DFT (PBEsol) predicts that CdHgZn6S8 in P3m1, trigonal has a second-order elastic constant C13 of 47.18 GPa, a second-order elastic constant C33 of 139.6 GPa, a second-order elastic constant C44 of 22.74 GPa, a polycrystalline Poisson's ratio ν (Hill average) of 0.331, a speed of sound (longitudinal, polycrystalline) of 4.738 km s⁻¹ and an aggregate shear-wave velocity VS of 2.383 km s⁻¹.